With PET-OMat-S (machine-learned potential), we obtain for trigonal Sr3Mn2NiO9 (space group P-3m1) a Hill shear modulus of 61.59 GPa, a VRH-averaged elastic modulus E of 158.3 GPa, an ω_max(Γ) of the simulation cell of 633.2 cm-1, a Poisson's ratio (Hill) of 0.285, a polycrystalline longitudinal elastic wave velocity vl of 6.197 km/s and a S-wave velocity of the polycrystalline material of 3.397 km/s.
With r2SCAN+SOC, we obtain for cubic MgAu2Sn (110) (space group Fm-3m) (7.1 Å slab) (remark: doubtful) a density of electronic states g(E) within roughly 0.2 eV on either side of the Fermi level of 0.310 states/eV per atom.
Calculations on tetragonal Ti3Co4Ni2Al3 (space group P4mm) with PBEsol yield a density of electronic states g(E) within roughly 0.4 eV on either side of the Fermi level of 0.873 states/eV per atom and a spin polarization around the Fermi energy of 0.60 %.
Calculations on a Sb_As center in rhombohedral AsP3 (space group R3) (site fraction 1/18) with LDA (remark: doubtful: it includes the strain energy of another functional's geometry) yield a substitutional energy of 0.2 eV.
With HSE06, we obtain for a (110) slab of IrCo2Al (ca. 7 Å thick, outermost aluminum exchanged for gallium) a theoretical energy gap of 0.0 eV.
Calculations on the (110) surface of V4W5 (space group I4/mmm) (13.0 Å film) with LDA yield a density of electronic states g(E) within roughly 0.2 eV on either side of the Fermi level of 0.795 states/eV per atom.
With MS-B86bl, we obtain for Cd substituting for In in D019 Ti3In (space group P63/mmc) (1 in 6) a density of electronic states g(E) within roughly 0.4 eV on either side of the Fermi level of 1.232 states/eV per atom.
Calculations on hexagonal Zn2WMoN4 (space group P-6m2) with PET-OMat-S (machine-learned potential) yield a C44 of 17.25 GPa, a Poisson's ratio (Hill) of 0.385, a polycrystalline longitudinal elastic wave velocity vl of 6.095 km/s, a S-wave velocity of the polycrystalline material of 2.640 km/s and a θD^el of 411.1 K.
With HSE06, we obtain for tetragonal Ni3Fe (100) (space group P4/nmm) (4.9 Å slab) a vacuum work function of 4.2 eV.
With HSE06, we obtain for tetragonal BeCd2SeTe2 (space group I-4m2) a formation enthalpy of -0.6 eV per atom.
With BLYP, we obtain for a V_Cd× center (site 3 of 3) in trigonal MgCd3S3Se (space group P3m1) (pure-element reservoirs, 32-atom supercell) (remark: doubtful: it includes the strain energy of another functional's geometry) an energy of formation of 2.8 eV.
With r2SCAN, we obtain for hexagonal HfN (hafnium mononitride) (space group P6_3/mmc) (remark: doubtful) an average electron speed at the Fermi level of 5.092 10⁵ m/s.